First-principles data

DFT-r2SCAN run on amorphous multicomponent oxide with In, Ga and Zn cations in a mole ratio of 2:1:1, O atom (bonded to 3 In; 3.14 Å from the defect) at an O vacancy with one H 3.4 Å away (charge -1; as H on metal; the missing O was bonded to 3 In and 1 Zn; the metals nearest to the vacant site are Ga at 1.6 Å, In at 1.7 Å, In at 2.4 Å, Zn at 3.0 Å and In at 3.6 Å) (remark: not checked against measurements; a learned potential made the glass; metals trap two of the electrons, and in HSE06 such forms are almost never as stable as charge +1; without the cell's charged background, about 0.2 eV higher per unit of positive charge; with the core hole its sign may differ) finished: O 1s XPS binding energy shift (initial-state approximation) referenced to the mean of all O sites in the defect-free film = -0.41 eV, ΔE_B(O 1s, initial state) with respect to the same site in the defect-free cell = -0.08 eV
DFT-r2SCAN run on amorphous In-Ga-Zn oxide (In:Ga:Zn = 1:3:2), O atom (bonded to 2 Ga and 2 Zn; 3.79 Å from the defect) at an O vacancy with one H 3.8 Å away (charge -1; as H on metal; the missing O was bonded to 3 Ga; the metals nearest to the vacant site are Ga at 1.4 Å, In at 2.1 Å, Zn at 2.4 Å, Ga at 3.3 Å and Ga at 3.4 Å) (remark: not checked against measurements; a learned potential made the glass; metals trap two of the electrons, and in HSE06 such forms are almost never as stable as charge +1; without the cell's charged background, about 0.2 eV higher per unit of positive charge; with the core hole its sign may differ) finished: O 1s XPS binding energy shift (initial-state approximation) referenced to the mean of all O sites in the defect-free film = 0.49 eV, ΔE_B(O 1s, initial state) with respect to the same site in the defect-free cell = -0.26 eV
DFT-r2SCAN run on amorphous InGaZnO4 of low density (5.24 g/cm³), interstitial H (charge -1; with two electrons trapped on metals) (remark: not checked against measurements; a learned potential made the glass; without the cell's charged background, about 0.2 eV higher per unit of positive charge; with the core hole its sign may differ; some sites may ionize in a larger cell; some sites aren't minima in HSE06; most sites include a lasting rearrangement of the glass; most sites are probably less stable than at charge +1) finished: mean of 34 per-site averages of the initial-state O 1s XPS binding energy shift for non-hydroxyl oxygen within 4 Å of the defect, with respect to the same atoms in its absence = -0.09 eV, initial-state O 1s binding energy shift (averaged over non-hydroxyl O within 4 Å of the defect, relative to the same atoms in the defect-free structure, minimum of 34 sites) = -0.30 eV, initial-state ΔE_B(O 1s) (mean for non-hydroxyl O within 4 Å of the defect, referenced to the same atoms in the defect-free cell, highest of 34 sites) = 0.07 eV
DFT-r2SCAN run on amorphous multicomponent oxide with In, Ga and Zn cations in a mole ratio of 1:1:2, O atom (bonded to 2 In and 2 Ga; 3.09 Å from the defect) at an O vacancy with one H 3.1 Å away (charge -1; as H on metal; the missing O was bonded to 2 Ga and 1 Zn; the metals nearest to the vacant site are In at 1.8 Å, Zn at 2.1 Å, Ga at 2.7 Å, In at 3.0 Å and Ga at 3.1 Å) (remark: not checked against measurements; a learned potential made the glass; it may ionize in a larger cell; metals trap two of the electrons, and in HSE06 such forms are almost never as stable as charge +1; without the cell's charged background, about 0.2 eV higher per unit of positive charge; with the core hole its sign may differ) finished: O 1s XPS binding energy shift (initial-state approximation) referenced to the mean of all O sites in the defect-free film = 0.13 eV, ΔE_B(O 1s, initial state) with respect to the same site in the defect-free cell = -0.40 eV
DFT-r2SCAN run on non-crystalline In-Zn oxide of metal composition In:Zn = 1:1, O atom (bonded to 3 In and 1 Zn; 3.18 Å from the defect) at interstitial H (charge +1; as a hydroxyl; nearest metals Zn at 2.5 Å, Zn at 2.6 Å, Zn at 2.6 Å, In at 2.6 Å and In at 2.8 Å) (remark: not checked against measurements; a learned potential made the glass; without the cell's charged background, about 0.2 eV higher per unit of positive charge; with the core hole its sign may differ) finished: O 1s XPS binding energy shift (initial-state approximation) referenced to the mean of all O sites in the defect-free film = 0.30 eV, ΔE_B(O 1s, initial state) with respect to the same site in the defect-free cell = -0.05 eV
DFT-r2SCAN run on non-crystalline Ga-Zn oxide of metal composition Ga:Zn = 5:1, O atom (bonded to 3 Ga; 3.50 Å from the defect) at interstitial H (charge +1; as a hydroxyl; nearest metals Ga at 2.4 Å, Zn at 2.6 Å, Ga at 2.6 Å, Zn at 3.1 Å and Ga at 3.1 Å) (remark: not checked against measurements; a learned potential made the glass; includes a lasting rearrangement of the glass; without the cell's charged background, about 0.2 eV higher per unit of positive charge; with the core hole its sign may differ) finished: O 1s XPS binding energy shift (initial-state approximation) referenced to the mean of all O sites in the defect-free film = 0.43 eV, ΔE_B(O 1s, initial state) with respect to the same site in the defect-free cell = 0.16 eV
DFT-r2SCAN run on Ga2O3 (amorphous), O atom (bonded to 3 Ga; 2.88 Å from the defect) at an O vacancy holding one H (charge +1; as H on metal; the missing O was bonded to 3 Ga; nearest metals Ga at 2.0 Å, Ga at 2.0 Å, Ga at 2.2 Å, Ga at 3.1 Å and Ga at 3.3 Å) (remark: not checked against measurements; a learned potential made the glass; without the cell's charged background, about 0.2 eV higher per unit of positive charge; with the core hole its sign may differ) finished: O 1s XPS binding energy shift (initial-state approximation) referenced to the mean of all O sites in the defect-free film = -0.53 eV, ΔE_B(O 1s, initial state) with respect to the same site in the defect-free cell = 0.08 eV
DFT-r2SCAN run on amorphous In-Ga oxide (In:Ga = 2:1), O atom (bonded to 1 In and 3 Ga; to 3 Ga without the defect; 3.87 Å from the defect) at an O vacancy holding two H (charge 0; as two H on metals; the missing O was bonded to 2 In and 2 Ga; nearest metals In at 1.9 Å, Ga at 2.1 Å, In at 2.1 Å, Ga at 2.9 Å and Ga at 3.4 Å) (remark: not checked against measurements; a learned potential made the glass; includes a lasting rearrangement of the glass; with the core hole its sign may differ) finished: O 1s XPS binding energy shift (initial-state approximation) referenced to the mean of all O sites in the defect-free film = 0.87 eV, ΔE_B(O 1s, initial state) with respect to the same site in the defect-free cell = 0.20 eV
DFT-r2SCAN run on amorphous multicomponent oxide with In, Ga and Zn cations in a mole ratio of 2:1:2, O atom (bonded to 2 In and 2 Zn; 3.19 Å from the defect) at interstitial H (charge -1; as H on metal; nearest metals Zn at 1.6 Å, In at 1.9 Å, Ga at 3.4 Å, Zn at 3.5 Å and Zn at 3.5 Å) (remark: not checked against measurements; a learned potential made the glass; usually not the lowest form at this charge; without the cell's charged background, about 0.2 eV higher per unit of positive charge; with the core hole its sign may differ) finished: O 1s XPS binding energy shift (initial-state approximation) referenced to the mean of all O sites in the defect-free film = 0.32 eV, ΔE_B(O 1s, initial state) with respect to the same site in the defect-free cell = 0.08 eV
DFT-r2SCAN run on non-crystalline In-Zn oxide of metal composition In:Zn = 2:1, O atom (bonded to 1 In and 3 Zn; 3.76 Å from the defect) at an O vacancy (charge +2; the missing O was bonded to 1 In and 3 Zn; nearest metals Zn at 1.8 Å, Zn at 2.0 Å, In at 2.7 Å, Zn at 2.7 Å and In at 3.3 Å) (remark: not checked against measurements; a learned potential made the glass; without the cell's charged background, about 0.2 eV higher per unit of positive charge; with the core hole its sign may differ) finished: O 1s XPS binding energy shift (initial-state approximation) referenced to the mean of all O sites in the defect-free film = -0.19 eV, ΔE_B(O 1s, initial state) with respect to the same site in the defect-free cell = 0.24 eV
DFT-r2SCAN run on amorphous multicomponent oxide with In, Ga and Zn cations in a mole ratio of 2:1:3, O atom (bonded to 2 In and 2 Zn; 2.59 Å from the defect) at interstitial H (charge -1; as a hydroxyl; nearest metals Zn at 2.5 Å, In at 2.5 Å, Zn at 2.5 Å, Zn at 2.6 Å and In at 2.7 Å) (remark: not checked against measurements; a learned potential made the glass; it may ionize in a larger cell; metals trap two of the electrons, and in HSE06 such forms are almost never as stable as charge +1; without the cell's charged background, about 0.2 eV higher per unit of positive charge; with the core hole its sign may differ) finished: O 1s XPS binding energy shift (initial-state approximation) referenced to the mean of all O sites in the defect-free film = -0.13 eV, ΔE_B(O 1s, initial state) with respect to the same site in the defect-free cell = 0.09 eV
DFT-r2SCAN run on non-crystalline In-Zn oxide of metal composition In:Zn = 1:3, O atom (bonded to 4 Zn; 2.41 Å from the defect) at interstitial H (charge -1; as a hydroxyl; nearest metals Zn at 2.4 Å, Zn at 2.4 Å, Zn at 2.7 Å, Zn at 2.8 Å and Zn at 2.9 Å) (remark: not checked against measurements; a learned potential made the glass; it may ionize in a larger cell; metals trap two of the electrons, and in HSE06 such forms are almost never as stable as charge +1; includes a lasting rearrangement of the glass; without the cell's charged background, about 0.2 eV higher per unit of positive charge; with the core hole its sign may differ) finished: O 1s XPS binding energy shift (initial-state approximation) referenced to the mean of all O sites in the defect-free film = -0.01 eV, ΔE_B(O 1s, initial state) with respect to the same site in the defect-free cell = -0.13 eV
DFT-r2SCAN run on amorphous multicomponent oxide with In, Ga and Zn cations in a mole ratio of 1:2:1, O atom (bonded to 1 In, 1 Ga and 1 Zn; 3.15 Å from the defect) at an O vacancy holding two H (charge +2; as one H on metal and a hydroxyl; the missing O was bonded to 2 In, 1 Ga and 1 Zn; nearest metals Zn at 2.0 Å, In at 2.2 Å, In at 2.3 Å, Ga at 2.5 Å and In at 3.4 Å) (remark: not checked against measurements; a learned potential made the glass; without the cell's charged background, about 0.2 eV higher per unit of positive charge; with the core hole its sign may differ) finished: O 1s XPS binding energy shift (initial-state approximation) referenced to the mean of all O sites in the defect-free film = -0.27 eV, ΔE_B(O 1s, initial state) with respect to the same site in the defect-free cell = 0.27 eV
DFT-r2SCAN run on amorphous In-Ga oxide (In:Ga = 1:5), O atom (bonded to 2 Ga; 3.91 Å from the defect) at an O vacancy holding one H (charge -1; as H on metal; the missing O was bonded to 1 In and 2 Ga; nearest metals Ga at 1.3 Å, Ga at 1.8 Å, In at 2.4 Å, Ga at 3.1 Å and Ga at 3.6 Å) (remark: not checked against measurements; a learned potential made the glass; the structure isn't a minimum in HSE06; it may ionize in a larger cell; metals trap two of the electrons, and in HSE06 such forms are almost never as stable as charge +1; without the cell's charged background, about 0.2 eV higher per unit of positive charge; with the core hole its sign may differ) finished: O 1s XPS binding energy shift (initial-state approximation) referenced to the mean of all O sites in the defect-free film = -1.38 eV, ΔE_B(O 1s, initial state) with respect to the same site in the defect-free cell = 0.11 eV
DFT-r2SCAN run on non-crystalline In-Ga oxide of metal composition In:Ga = 1:2, O atom (of a hydroxyl; neighbours Ga at 2.00 Å (which has 5 O), In at 2.19 Å (5 O), In at 2.40 Å (6 O); H at 0.986 Å; 0.99 Å from the defect) at interstitial H (charge +1; as a hydroxyl; nearest metals Ga at 2.5 Å, In at 2.6 Å, Ga at 2.6 Å, In at 2.7 Å and In at 2.9 Å) (remark: not checked against measurements; a learned potential made the glass; without the cell's charged background, about 0.2 eV higher per unit of positive charge; with the core hole its sign may differ) finished: O 1s XPS binding energy shift (initial-state approximation) referenced to the mean of all O sites in the defect-free film = 1.17 eV, ΔE_B(O 1s, initial state) with respect to the same site in the defect-free cell = 1.59 eV
DFT-r2SCAN run on amorphous In-Ga-Zn oxide (In:Ga:Zn = 1:4:1), O atom (bonded to 3 Ga; 3.33 Å from the defect) at interstitial H (charge -1; as H on metal; nearest metals Ga at 1.6 Å, Ga at 1.8 Å, Zn at 2.8 Å, Ga at 3.1 Å and In at 3.2 Å) (remark: not checked against measurements; a learned potential made the glass; usually not the lowest form at this charge; without the cell's charged background, about 0.2 eV higher per unit of positive charge; with the core hole its sign may differ) finished: O 1s XPS binding energy shift (initial-state approximation) referenced to the mean of all O sites in the defect-free film = 0.53 eV, ΔE_B(O 1s, initial state) with respect to the same site in the defect-free cell = -0.04 eV
DFT-r2SCAN run on amorphous multicomponent oxide with In, Ga and Zn cations in a mole ratio of 10:1:1, O atom (bonded to 2 In and 1 Zn; 3.81 Å from the defect) at an O vacancy with one H 2.5 Å away (charge -1; as H on metal; the missing O was bonded to 2 In and 1 Ga; the metals nearest to the vacant site are In at 1.4 Å, Ga at 1.6 Å, In at 2.2 Å, In at 3.2 Å and In at 3.5 Å) (remark: not checked against measurements; a learned potential made the glass; metals trap two of the electrons, and in HSE06 such forms are almost never as stable as charge +1; without the cell's charged background, about 0.2 eV higher per unit of positive charge; with the core hole its sign may differ) finished: O 1s XPS binding energy shift (initial-state approximation) referenced to the mean of all O sites in the defect-free film = -0.58 eV, ΔE_B(O 1s, initial state) with respect to the same site in the defect-free cell = 0.07 eV
DFT-r2SCAN run on In2O3 (amorphous), O atom (bonded to 3 In; 2.75 Å from the defect) (the lower in shift of 2 such) at interstitial H (charge -1; as H on metal; nearest metals In at 2.1 Å, In at 2.2 Å, In at 2.4 Å, In at 2.5 Å and In at 3.2 Å) (remark: not checked against measurements; a learned potential made the glass; usually not the lowest form at this charge; includes a lasting rearrangement of the glass; without the cell's charged background, about 0.2 eV higher per unit of positive charge; with the core hole its sign may differ) finished: O 1s XPS binding energy shift (initial-state approximation) referenced to the mean of all O sites in the defect-free film = -0.45 eV, ΔE_B(O 1s, initial state) with respect to the same site in the defect-free cell = 0.00 eV
DFT-r2SCAN run on non-crystalline Ga-Zn oxide of metal composition Ga:Zn = 1:2, O atom (of a hydroxyl; neighbours Ga at 1.91 Å (which has 4 O), Zn at 2.06 Å (4 O), Zn at 2.15 Å (4 O); H at 0.980 Å; 0.98 Å from the defect) at interstitial H (charge -1; as a hydroxyl; nearest metals Ga at 2.4 Å, Zn at 2.4 Å, Zn at 2.5 Å, Zn at 2.6 Å and Zn at 2.7 Å) (remark: not checked against measurements; a learned potential made the glass; metals trap two of the electrons, and in HSE06 such forms are almost never as stable as charge +1; without the cell's charged background, about 0.2 eV higher per unit of positive charge; with the core hole its sign may differ) finished: O 1s XPS binding energy shift (initial-state approximation) referenced to the mean of all O sites in the defect-free film = 1.38 eV, ΔE_B(O 1s, initial state) with respect to the same site in the defect-free cell = 1.99 eV
DFT-r2SCAN run on non-crystalline In-Zn oxide of metal composition In:Zn = 1:2, O atom (bonded to 1 In and 3 Zn; 2.99 Å from the defect) at an O vacancy with one H 2.6 Å away (charge -1; as H on metal; the missing O was bonded to 2 In and 1 Zn; the metals nearest to the vacant site are Zn at 1.7 Å, In at 1.7 Å, In at 1.9 Å, In at 3.2 Å and Zn at 3.7 Å) (remark: not checked against measurements; a learned potential made the glass; metals trap two of the electrons, and in HSE06 such forms are almost never as stable as charge +1; without the cell's charged background, about 0.2 eV higher per unit of positive charge; with the core hole its sign may differ) finished: O 1s XPS binding energy shift (initial-state approximation) referenced to the mean of all O sites in the defect-free film = -0.22 eV, ΔE_B(O 1s, initial state) with respect to the same site in the defect-free cell = -0.09 eV
DFT-r2SCAN run on amorphous multicomponent oxide with In, Ga and Zn cations in a mole ratio of 5:1:6, O atom (bonded to 1 In and 3 Zn; 3.88 Å from the defect) at an O vacancy holding two H (charge +2; as one H on metal and a hydroxyl; the missing O was bonded to 4 Zn; nearest metals Zn at 1.9 Å, Zn at 1.9 Å, Zn at 2.0 Å, Zn at 2.0 Å and Ga at 3.6 Å) (remark: not checked against measurements; a learned potential made the glass; without the cell's charged background, about 0.2 eV higher per unit of positive charge; with the core hole its sign may differ) finished: O 1s XPS binding energy shift (initial-state approximation) referenced to the mean of all O sites in the defect-free film = 0.40 eV, ΔE_B(O 1s, initial state) with respect to the same site in the defect-free cell = -0.01 eV
DFT-r2SCAN run on amorphous multicomponent oxide with In, Ga and Zn cations in a mole ratio of 5:1:3, O atom (bonded to 2 In, 1 Ga and 1 Zn; 3.59 Å from the defect) at an O vacancy with one H 2.5 Å away (charge -1; as H on metal; the missing O was bonded to 2 In, 1 Ga and 1 Zn; the metals nearest to the vacant site are In at 1.8 Å, In at 1.9 Å, In at 2.7 Å, In at 3.3 Å and Ga at 3.6 Å) (remark: not checked against measurements; a learned potential made the glass; it may ionize in a larger cell; metals trap two of the electrons, and in HSE06 such forms are almost never as stable as charge +1; without the cell's charged background, about 0.2 eV higher per unit of positive charge; with the core hole its sign may differ) finished: O 1s XPS binding energy shift (initial-state approximation) referenced to the mean of all O sites in the defect-free film = 0.35 eV, ΔE_B(O 1s, initial state) with respect to the same site in the defect-free cell = -0.06 eV
DFT-r2SCAN run on non-crystalline In-Zn oxide of metal composition In:Zn = 5:1, O atom (bonded to 3 In and 1 Zn; 3.32 Å from the defect) at an O vacancy (charge 0; the missing O was bonded to 4 In; nearest metals In at 1.9 Å, In at 1.9 Å, In at 2.3 Å, In at 2.4 Å and In at 3.8 Å) (remark: not checked against measurements; a learned potential made the glass; it may ionize in a larger cell; with the core hole its sign may differ) finished: O 1s XPS binding energy shift (initial-state approximation) referenced to the mean of all O sites in the defect-free film = 0.04 eV, ΔE_B(O 1s, initial state) with respect to the same site in the defect-free cell = 0.13 eV
DFT-r2SCAN run on amorphous multicomponent oxide with In, Ga and Zn cations in a mole ratio of 3:2:1, O atom (bonded to 1 In and 2 Ga; 3.09 Å from the defect) at an O vacancy holding one H (charge -1; as H on metal; the missing O was bonded to 1 In, 1 Ga and 1 Zn; nearest metals In at 1.7 Å, Ga at 1.8 Å, Ga at 2.7 Å, Ga at 3.1 Å and In at 3.7 Å) (remark: not checked against measurements; a learned potential made the glass; metals trap two of the electrons, and in HSE06 such forms are almost never as stable as charge +1; includes a lasting rearrangement of the glass; without the cell's charged background, about 0.2 eV higher per unit of positive charge; with the core hole its sign may differ) finished: O 1s XPS binding energy shift (initial-state approximation) referenced to the mean of all O sites in the defect-free film = -0.55 eV, ΔE_B(O 1s, initial state) with respect to the same site in the defect-free cell = -0.20 eV